First-principles data

crystal; symmetry; case; functional; remark; result
Li2PtOsO6; R-3, #148; -; DFT (PBE); -; "lattice constant a 5.138 Å; lattice constant c 13.35 Å"
ZrTi5N6; C2/m, #12; -; DFT (PBEsol); -; "lattice constant a 13.18 Å; lattice constant b 3.019 Å; lattice constant c 6.042 Å; density 5.883 g/cm³; mean distance to the nearest neighbour 2.084 Å; β of the conventional cell 103.3 °"
Li2NaPb; Fm-3m, #225; -; r2SCAN meta-GGA; -; "lattice constant a 6.975 Å; density 4.778 g/cm³; mean distance to the nearest neighbour 3.020 Å; mean distance from Pb to its 8 nearest neighbours 3.020 Å"
Sc2AlGaO6; R3, #146; Ti_Sc defect (site 2 of 2), on 1 of 8 sublattice sites; DFT (PBEsol); -; "lattice constant a 5.115 Å; lattice constant c 13.46 Å; mean distance from the doped site to its 6 nearest neighbours 2.063 Å; change in volume per atom -0.345 %"
In2GaAlN4; Pm, #6; -; DFT (PBE); -; "lattice constant a 5.468 Å; lattice constant b 3.350 Å; lattice constant c 5.865 Å"
InGaN2; P3m1, #156; biaxially strained by +0.75% in the ordered crystal's own (0001) plane; DFT-LDA; -; "lattice constant a 3.349 Å; lattice constant c 5.419 Å"
SnO (tin(II) oxide); -; 2D form; DFT (PBEsol); doubtful: the cells may differ in a second way, such as a distortion that only some of them made, so their differences needn't come from the stated change; "lattice constant a 3.538 Å; lattice constant b 4.001 Å; mean distance to the nearest neighbour 2.193 Å; height between the outermost atoms 2.339 Å; mean distance from O to its 3 nearest neighbours 2.214 Å"
InSbS2Te; -; 2D form; DFT (PBEsol); -; "lattice constant a 3.941 Å; mean distance to the nearest neighbour 2.741 Å; height between the outermost atoms 6.392 Å; mean distance from S to its 3 nearest neighbours 2.698 Å"